Simulation summary

Calculations on CsCl-type FeSi with GGA-PBEsol yield a density of states within about 0.2 eV of the Fermi level of 0.352 states/eV per atom and a mean Fermi velocity of 1.800 10⁵ m/s.
With HSE, we obtain for a (110)-oriented surface of magnesium indium nitride Mg$_4$In$_2$N (I4$_1$/amd, #141) (7.7-Å-thick slab) (remark: doubtful: it includes the strain energy of another functional's geometry) a surface energy of 1.0 J/m2.
Calculations on a neutral aluminum-on-cobalt antisite defect in Co$_2$AgAl$_3$ intermetallic (P4/mmm, #123) (24-atom cell, μ$_i$ = μ$_i$(pure element)) with SevenNet-l3i5 (machine-learned potential) yield a formation energy of 1.7 eV.
With r²SCAN, we obtain for the cesium sodium tantalum sulfide CsNa$_2$TaS$_4$ (I$\bar{4}$2m, #121) an electron effective mass of 1.08 m_e.